oxidation of the Si-Si bond in the silicon cluster model SiF3-SiH3 by aqueous H2O2/NH3, 3 further explicit waters, etchant at 1 mol/L, its parts already together, multistep oxidation by PBE0-D3(BJ)/SMD//B3LYP-D4 (remark: this method missed its lab check; a deeper minimum may come first, from which it would be higher) -> activation free energy at 25 °C (largest rise from the reactants or any earlier minimum) 36.2 kJ mol⁻¹, log10 k (Eyring, per bond, k in s⁻¹, 25 °C, 1 M preassociated etchant) 6.4
a-SiO2 with 4.1 surface OH sites per nm², band of the symmetric C-H stretch of CH2 bonded to C and N (the higher in wavenumber of 2 such; one mode per cell) at the reacting site before the step (O)2Hf(NEtMe)2* + H2O → (O)2Hf(NEtMe)(OH)* + HNEtMe (earlier: Hf(NEtMe)4 binds at O-H and loses NEtMe as HNEtMe, then the grafted group loses NEtMe as HNEtMe to another O-H), 1.5 nm² cell by r2SCAN+rVV10 (remark: such values missed their lab check in r2SCAN+rVV10; one small patch, and a learned potential made the glass) -> harmonic vibrational frequency 2974 1/cm, fundamental frequency in the Morse oscillator model 2844 1/cm, harmonic frequency ω of the deuterated analog (D for H) 2163 1/cm
dissociation of adsorbed Ir(hfac)(CO)2 into adsorbed Ir(CF3C(O)CC(CF3)O)(CO)2 and adsorbed H on Ir(111) carrying 4.3 preadsorbed C2H5 per nm², 1.61 nm² cell, hfac: hexafluoroacetylacetonate by rev-vdW-DF2 (remark: this method missed its lab check on clean surfaces' barriers; the barrier may be too high, as the path starts above the reactants' lowest state; any barrier to entering the layer is left out) -> transition-state energy referenced to the vapour-phase reactant -0.22 eV
unmodified titanium (0001), ordered monolayer of the phosphonic acid C8H19O3P (R-PO(OH)2 → RPO3H* + ½ H2, R = octyl), 3.85 molecules per nm², 2 per cell by rev-vdW-DF2 (remark: this kind of calculation missed its lab check; r2SCAN+rVV10's magnetism here may be an artefact; such changes were mostly too negative; a packing with broken molecules is lower, so the layer may not last; without spin, though the layer may be magnetic) -> work-function modification Δϕ due to the coating -2.07 eV
lone lead atom on a free-standing one-layer 1T-HfSe2 membrane with two Se vacancies, one in each face and as near each other as possible, where it lands by r2SCAN+rVV10 -> Bader charge of Pb -0.02 e, d_min(Pb–Hf) 3.19 Å
solid Y(C12H24N3)3 (C12H24N3 has SMILES CC(C)N=C([N-]C(C)C)N1CCCCC1), molecular crystal, space group P-1, 2 formula units per primitive cell, hypothetical packing copied from the Ce analogue by r2SCAN-D4//rev-vdW-DF2 (remark: the same calculation in rev-vdW-DF2 missed its lab check on differences between like compounds) -> electronic sublimation energy (no vibrational corrections) 157.3 kJ mol⁻¹, latent heat of sublimation at 298 K, estimated by subtracting 2RT from the static energy 152.3 kJ mol⁻¹, static sublimation energy (D4 dispersion term only) 121.0 kJ mol⁻¹
bare (0001) face of Ru, one impact of a neutral 5 eV Cl atom, incident along the normal, on a line that passes 0.77 Å from Ru at the top and 1.30 Å from Ru 2.0 Å below the top, slab at 0 K, depths below the host's highest atom, negative above it by r2SCAN molecular dynamics (remark: the total energy wasn't well conserved; one trajectory, not a mean) -> total kinetic energy of the slab atoms after 1.3 fs 0.00 eV, total kinetic energy of the slab atoms after 11.3 fs 0.01 eV, total kinetic energy of the slab atoms after 20.7 fs 0.01 eV, total kinetic energy of the slab atoms after 31.6 fs 0.82 eV, total kinetic energy of the slab atoms after 33.6 fs 1.49 eV, total kinetic energy of the slab atoms after 48.2 fs 2.77 eV
Cu(110) (clean), band of the rock of CH3 bonded to N (the highest in wavenumber of 4 such; one mode per cell) at the reacting site after the step SiMe3(NMe2) → SiMe3* + NMe2*, 1.1 nm² cell by r2SCAN+rVV10 (remark: such values missed their lab check in r2SCAN+rVV10; the product may have lower forms) -> harmonic vibrational frequency 1224 1/cm
wurtzite AlN (P63mc), Mo on Al's site, net spin 4 μB at charge -1 and 5 μB at charge -2 by hybrid DFT (HSE06) (remark: such values missed their lab check) -> Franck–Condon relaxation energy in charge state -1 after a vertical transition from charge state -2 0.89 eV, Huang–Rhys factor for lattice relaxation after the charge-state change -2 → -1, evaluated in charge state -1 31, effective phonon energy ħΩ in charge state -1, along the -1/-2 configuration coordinate 23 meV, Franck–Condon relaxation energy in charge state -2 after a vertical transition from charge state -1 0.88 eV, Huang–Rhys factor for lattice relaxation after the charge-state change -1 → -2, evaluated in charge state -2 29, effective phonon energy ħΩ in charge state -2, along the -1/-2 configuration coordinate 25 meV
MoO2(acac)2 adsorbed on Mo(321) precovered with 1.2 acac per nm², 1.67 nm² cell, acac: acetylacetonate by RPBE//rev-vdW-DF2 (remark: the same calculation in rev-vdW-DF2 missed its lab check on clean surfaces; an adsorbed state may be short-lived) -> adsorption energy relative to that on the clean surface (positive = destabilized) 1.30 eV
LiF (100), ligand transfer F* + Ti(NMe2)4 → NMe2* + TiF(NMe2)3, which hands NMe2 to a top Li atom (originally bonded to 5 F), 1.18 nm² cell by r2SCAN+rVV10 (remark: crowded by its periodic images; the saddle may be that of another motion) -> ZPE correction to the activation energy from the adsorbed state -0.02 eV, zero-point vibrational energy correction to the TS energy, with separated reactants as the zero of energy -0.03 eV
Ni2Si (Pnma, no. 62), cobalt replacing nickel, the lowest of the inequivalent sites by optB86b-vdW on r2SCAN geometries (remark: not checked against measurements) -> heat of solution of cobalt (references: bulk Co and bulk Ni) 0.03 eV
loss of one F atom from adsorbed AlF3 to the Rh(100) surface, leaving AlF2* and F* by rev-vdW-DF2 -> TS Al···F distance (bond cleavage) 2.46 Å, TS imaginary mode frequency with a frozen slab (absolute value) 177 1/cm, net atomic Bader charges summed over the adsorbate in the transition state -0.08 e, zero-point energy contribution to the forward activation barrier -0.03 eV
Nb4N3 (I4/mmm, no. 139), chlorine at an interstitial site, under 1 bar each of HCl and H2, if no compound forms by PBEsol on rescaled r2SCAN geometries (remark: not checked against measurements) -> log10 of the chlorine solubility (atoms per host atom) at 100 °C -52.8, log10 of the chlorine solubility (atoms per host atom) at 400 °C -31.9, log10 of the chlorine solubility (atoms per host atom) at 800 °C -22.2
hydroxylated m-HfO2(-111) slab with 2.3 singly coordinated and 2.3 bridge-bonded OH groups per nm² of surface, surface O atom (bonded to 3 Hf, and to Zr of the adsorbate; 1.5 Å below the adsorbate-free surface's top heavy atom) beside the adsorbed product of the step O-H* + O-Zr(C5H5)(NMe2)2* → (O)2Zr(C5H5)(NMe2)* + HNMe2 (earlier: ZrCp(NMe2)3 binds at O-H and loses NMe2 as HNMe2), coverage 0.76 per nm² by PBEsol ΔSCF on r2SCAN+rVV10 geometries (remark: its lab check passed, but had no case like this; the product may have lower forms) -> O 1s BE (vs. E_vac of the adsorbate-free surface, one-point calibration to experiment) 535.34 eV, EB(O 1s) − EB(substrate O 1s) -0.01 eV
MoBr4 adsorbed on Si-terminated tetragonal MoSi2(112) precovered with 4.0 N(CH3)2 per nm², 1.24 nm² cell by r2SCAN+rVV10//rev-vdW-DF2 (remark: the same calculation in rev-vdW-DF2 missed its lab check on clean surfaces; an adsorbed state may be short-lived; it may split as it lands; it binds differently on the clean surface) -> adsorption energy relative to that on the clean surface (positive = destabilized) 2.37 eV
W(110) (clean surface), C atom (bonded to 3 H and C; C-C 1.53 Å; one of 2 alike) of intact adsorbed AlEt3, coverage 0.88 per nm² by RPBE ΔSCF on r2SCAN+rVV10 geometries (remark: its lab check passed, but had no case like this; at best metastable, as a reacted form is lower) -> C 1s BE (vs. EF, one-point calibration to experiment) 284.68 eV
Co(CO)3(NO) on Si-terminated CoSi2(111) with 5.4 N atoms per nm² preadsorbed, 1.12 nm² cell by rev-vdW-DF2 (remark: the surface itself rearranges; the layer rearranges into a higher form than its reference, and a lower one may exist; the layer has a lower arrangement that the search missed; may include a further rebuilding of the surface; the layer is metastable) -> intra-adsorbate N–O bond length 1.49 Å
gas-phase silylation reaction MoOF4 + Si2Cl6 → MoO(SiCl3)F3 + SiCl3F by transition-state theory with Eckart tunneling on PW6B95-D3(BJ)//ωB97X-D3(BJ) (remark: not checked against measurements) -> log10 of the high-pressure-limit rate constant (cm³ molecule⁻¹ s⁻¹) at 100 °C -34.3, log10 of the high-pressure-limit rate constant (cm³ molecule⁻¹ s⁻¹) at 200 °C -30.3, log10 of the high-pressure-limit rate constant (cm³ molecule⁻¹ s⁻¹) at 300 °C -27.7, log10 of the high-pressure-limit rate constant (cm³ molecule⁻¹ s⁻¹) at 400 °C -25.8
the reaction SiH3N(CH3)2* → SiH2N(CH3)2* + H* on Si-terminated C54-TiSi2(111) precovered with 10.3 Cl per nm², 1.36 nm² cell by harmonic transition-state theory on rev-vdW-DF2 (remark: this method missed its lab check on clean surfaces' barriers; the surface itself rearranges; the layer rearranges into a lower form than its reference; it may split as it lands; the layer has a lower arrangement that the search missed; counts from the reactant's rearranged layer; the top may be too high, as its layer is in a higher form than the reactant's; may include a further rebuilding of the surface; may be too fast, as any rise to the separated fragments isn't counted) -> log10 of the rate constant of the forward reaction in s⁻¹ at 200 °C -2.4, log10 of the rate constant of the forward reaction in s⁻¹ at 300 °C 0.3, log10 of the rate constant of the forward reaction in s⁻¹ at 400 °C 2.1
amorphous Ga-Zn oxide (Ga:Zn = 1:2), Zn atom (bonded to 4 O; 3.24 Å from the defect) at interstitial H (charge -1; as a hydroxyl; nearest metals Ga at 2.5 Å, Zn at 2.6 Å, Zn at 2.7 Å, Zn at 2.8 Å and Ga at 2.8 Å) by HSE06 on r2SCAN geometries (remark: such values missed their lab check; a learned potential made the glass; metals trap two of the electrons, and in HSE06 such forms are almost never as stable as charge +1; the sign means little, as η is near 1) -> QCC C_Q for Zn-67 -17.1 MHz
H-occupied O vacancy in amorphous In-Nb oxide with In:Nb = 5:1, mean over sites by hybrid DFT (HSE06) (remark: a learned potential made the glass; not checked against measurements) -> ΔEr per H, empty vacancy (charge 0) + H2(g) → filled vacancy (charge +1), Fermi level at the conduction-band minimum, negative = exothermic -0.18 eV, ΔEr per H, empty vacancy (charge +2) + H2(g) → filled vacancy (charge +1), Fermi level at the conduction-band minimum, negative = exothermic -0.04 eV
rutile SnO2 (P42/mnm, no. 136), rhenium replacing tin, net spin 1 μB at charge +2 and 2 μB at charge +1 by DFT (r2SCAN) (remark: such values missed their lab check) -> Franck–Condon relaxation energy in charge state +2 after a vertical transition from charge state +1 0.74 eV, Huang–Rhys factor for lattice relaxation after the charge-state change +1 → +2, evaluated in charge state +2 13, effective phonon energy ħΩ in charge state +2, along the +2/+1 configuration coordinate 49 meV, Franck–Condon relaxation energy in charge state +1 after a vertical transition from charge state +2 0.73 eV, Huang–Rhys factor for lattice relaxation after the charge-state change +2 → +1, evaluated in charge state +1 13, effective phonon energy ħΩ in charge state +1, along the +2/+1 configuration coordinate 48 meV
NO on P's site in free-standing monolayer phosphorene by rev-vdW-DF2 (remark: not checked against measurements) -> formation energy when neutral (from N2 gas, O2 gas and black P) -1.92 eV, ΔHf (q = 0) with the monolayer as the P reservoir and the elements as the other reservoirs -1.82 eV